First-principles data

Q: What does DFT (PBEsol) give for a two-dimensional crystal of ZrSnTi2Se8?
A: The formation energy per atom is -0.94 eV per atom.

Q: What does DFT-LDA give for the RuIr (110) surface (space group P4/mmm) (7.7 Å thick film) (remark: doubtful: it includes the strain energy of another functional's geometry)?
A: The γ_surf is 3.61 J m⁻².

Q: What does DFT (PBE) give for the Ag3Ge (11-20) surface (space group P-6m2) (8.6 Å thick film) (remark: doubtful)?
A: The density of states within about 0.2 eV of the Fermi energy is 0.343 states/eV per atom.

Task: estimate the DFT (PBEsol) result for CuAu-ordered AlInAs2 (space group P-4m2).
Answer: Debye temperature (elastic) 292.0 K

Task: estimate the r2SCAN meta-GGA result for Hf5C2N3 (space group C2/m).
Answer: a 5.614 Å, lattice constant b 3.236 Å and lattice constant c 13.31 Å

Task: estimate the RPBE result for the rock-salt CdO (001) surface (4.7 Å thick film).
Answer: CBM depth below vacuum 4.68 eV

Task: estimate the vdW-DF-cx result for Bi2Sb2SeTe5 (space group Pm) (remark: doubtful: the gap is so narrow that the bands may be inverted).
Answer: direction-averaged hole mass mh (harmonic mean) 0.065 m0

Task: estimate the HSE06@PBE result for a sheet of MoSeTe (space group P-3m1) (1 layer) (remark: doubtful).
Answer: ionization energy 4.88 eV

Q: What does DFT-LDA give for a Co_{Ni} center in NiCuAl3 (space group P3m1) (16.7% Co substitution) (remark: doubtful: the k-mesh, or the interpolation on it, may be too coarse)?
A: The density of states within about 0.4 eV of the Fermi energy is 0.199 states/eV per atom.

Task: estimate the PET-MAD-S 1.6 (machine-learned potential) result for an Al_{Si} center (site 1 of 3) in SiGe (space group Imm2) (1 in every 15 substituted).
Answer: ΔE_sub 0.25 eV

Task: estimate the SevenNet-0 (machine-learned potential) result for IrPdSi2 (space group Pmn2_1) (remark: doubtful: it relaxed to a cell whose proportions differ from the given one's by over 8%).
Answer: volume per atom 14.7 Å3/atom

Task: estimate the DFT (PBEsol) result for CoPtRhCuAl8 (space group Cmmm) (remark: doubtful: the cell and its end members may not have kept one structure).
Answer: ΔH_mix relative to CoRh2CuAl8 (Cmmm) and CoPt2CuAl8 (Cmmm) 3.092 meV atom⁻¹

Task: estimate the r2SCAN meta-GGA result for a neutral V_{Se} center in Na2Li2TeSe (space group R3m) (24-atom supercell, elemental reference states) (remark: doubtful: the cell isn't fully relaxed).
Answer: formation enthalpy 4.46 eV

Q: What does HSE06@PBE give for Sn3S4Se2 (space group Cm)?
A: The computed energy gap is 1.55 eV.

Q: What does DFT-LDA give for the FePtNi2 (110) surface (space group Pmmm) (4.1 Å thick film)?
A: The density of states within about 0.2 eV of the Fermi energy is 1.149 states/eV per atom, the spin polarisation near the Fermi level is -55.92 % and the maximum site-projected spin moment is 2.828 μ_B.

Task: estimate the MS2 result for HfGe2 (space group Cmcm) (remark: doubtful: it includes the strain energy of another functional's geometry).
Answer: formation energy per atom -0.57 eV per atom